r2SCAN on r2SCAN+rVV10 geometries gives a Mo atom (bonded to 2 O and 2 Cl, and to Ge of the surface) of intact adsorbed MoO2Cl2 on adsorbate-free (100) surface of Si0.5Ge0.5 with p(2×2)-ordered tilted dimers (surface concentration Γ = 0.82 nm⁻²) (remark: one random arrangement of the alloy; at best metastable, as a reacted form is lower; less sure, as electrons probably drifted into a level that the hole pulls down) a Bader charge of Mo with the core hole (hole charge included) of 1.70 e and a Bader electrons gained by the adsorbate upon core-hole creation (overestimates the charge transfer) of 0.88.
r2SCAN on r2SCAN+rVV10 geometries predicts that a surface Mo atom (bonded to 2 O and 10 Mo, and to Mo of the adsorbate; 1.2 Å below the adsorbate-free surface's top heavy atom) beside the adsorbed product of the step MoO2Cl2 → MoO2Cl* + Cl* on Mo(110)-(2×1) with 0.5 ML of O in threefold hollow sites (surface concentration Γ = 0.89 nm⁻²) (remark: the product may have lower forms) has an atoms-in-molecules (AIM) charge on Mo in the ground state of 0.46 e and a Bader charge of Mo with the core hole (hole charge included) of -0.01 e.